Calculated properties

formula & space group & system & method & remark & result \\
\hline
Mn2LaGeSi & I4mm & +1.5% biaxial strain in the (001) plane, other dimensions held & DFT-PBEsol & - & density of states within about 0.2 eV of the Fermi level 0.659 states/eV per atom; spin polarisation near the Fermi level -19.76 %; largest spin moment on one atom 1.944 μB; magnetocrystalline anisotropy (positive for an easy axis) 0.391 meV/atom; magnetocrystalline anisotropy per volume (positive for an easy axis) 3.590 MJ/m³; orbital moment of the most magnetic element 0.028 μB \\
ZrTiTe4 & P2/m & -2.4% biaxial strain in the (100) plane & HSE06+D3(BJ) & doubtful: the average over energy may be far from the value at the Fermi level itself, and can even change the other way & density of states within about 0.2 eV of the Fermi level 0.214 states/eV per atom \\
ZnCuAgGeTe4 & I-4 & -1% biaxial strain in the (001) plane & DFT-r2SCAN & - & density of states within about 0.2 eV of the Fermi level 0.065 states/eV per atom; energy relative to the unstrained cell 1.058 meV/atom; mean in-plane stress, positive in tension -0.584 GPa \\
NbTiVS6 & Cm & -1.5% uniaxial strain along [010] & DFT (LDA) & - & density of states within about 0.2 eV of the Fermi level 0.901 states/eV per atom; largest spin moment on one atom 0.000 μB \\
InBi & P4/mmm & at 4 GPa & TASK & - & density of states within about 0.2 eV of the Fermi level 0.478 states/eV per atom \\
Al8W & I4/mmm & - & PBEsol+SOC & - & density of states within about 0.2 eV of the Fermi level 0.476 states/eV per atom \\
Rh & - & - & LDA (VWN) & - & density of states within about 0.2 eV of the Fermi level 1.324 states/eV per atom; mean Fermi velocity 6.077 10⁵ m/s \\
moncheite (PtTe2) & - & +1% biaxial strain in the (0001) plane & DFT-HSE06 & - & density of states within about 0.2 eV of the Fermi level 0.301 states/eV per atom; energy relative to the unstrained cell 2.566 meV/atom; mean in-plane stress, positive in tension 1.744 GPa \\
In2B2As3Sb & Fmm2 & at 0.5 GPa & TPSS & - & density of states within about 0.2 eV of the Fermi level 0.071 states/eV per atom \\
Pb2ZnY & P4/nmm & - & r2SCAN-L & - & density of states within about 0.2 eV of the Fermi level 0.445 states/eV per atom \\
SnGaFeZr6 & P-6 & -3% biaxial strain in the (0001) plane & mBEEF & - & density of states within about 0.2 eV of the Fermi level 1.228 states/eV per atom; energy relative to the unstrained cell 17.17 meV/atom; mean in-plane stress, positive in tension -3.417 GPa \\
Al2PAs & P4/mmm & - & vdW-DF3-opt2 & - & density of states within about 0.2 eV of the Fermi level 0.370 states/eV per atom; mean Fermi velocity 5.437 10⁵ m/s \\
AgTaHf & P4/nmm & - & DFT (LDA) & - & density of states within about 0.2 eV of the Fermi level 0.842 states/eV per atom \\
Hf2Pt3Ru3 & Pmmm & - & DFT-r2SCAN & - & density of states within about 0.2 eV of the Fermi level 0.839 states/eV per atom \\
TaAl2N3O & Immm & - & DFT-PBEsol & - & density of states within about 0.2 eV of the Fermi level 0.228 states/eV per atom \\
ZnPd2Y & R-3m & - & DFT-PBEsol & - & density of states within about 0.2 eV of the Fermi level 0.497 states/eV per atom; mean Fermi velocity 5.761 10⁵ m/s; energy relative to the Pmma structure -64.47 meV/atom \\
AlCr8 & I4/mmm & +1% uniaxial strain along [001], other dimensions held & DFT-PBEsol & - & density of states within about 0.2 eV of the Fermi level 0.754 states/eV per atom; energy relative to the unstrained cell 1.653 meV/atom; uniaxial stress, positive in tension 4.682 GPa \\
GaZr4SiC2 & P-6m2 & +2.4% biaxial strain in the (10-10) plane & DFT-PBEsol & - & density of states within about 0.2 eV of the Fermi level 0.360 states/eV per atom; energy relative to the unstrained cell 16.46 meV/atom; mean in-plane stress, positive in tension 6.635 GPa \\
Zn2Pt2La & P4/mmm & - & DFT-PBEsol & - & density of states within about 0.2 eV of the Fermi level 0.482 states/eV per atom \\
Al3S4 & C2/m & - & DFT-r2SCAN & - & density of states within about 0.2 eV of the Fermi level 0.159 states/eV per atom \\
BiAu3 & I4/mmm & - & WC & - & density of states within about 0.2 eV of the Fermi level 0.435 states/eV per atom; mean Fermi velocity 6.818 10⁵ m/s \\
CoMn2Ge & P4/mmm & +3% biaxial strain in the (001) plane & HSE12 & doubtful: it relaxed to a cell whose proportions differ from the given one's by over 8% & density of states within about 0.2 eV of the Fermi level 0.212 states/eV per atom; spin polarisation near the Fermi level 7.75 %; largest spin moment on one atom 4.354 μB; energy relative to the unstrained cell 12.68 meV/atom; mean in-plane stress, positive in tension 3.776 GPa \\
NiIr7 & Fm-3m & - & SCAN+rVV10 & - & density of states within about 0.2 eV of the Fermi level 0.759 states/eV per atom; spin polarisation near the Fermi level -4.99 %; largest spin moment on one atom 1.136 μB \\
Al3Ga2NiSc3 & P-62m & - & WC & - & density of states within about 0.2 eV of the Fermi level 0.309 states/eV per atom \\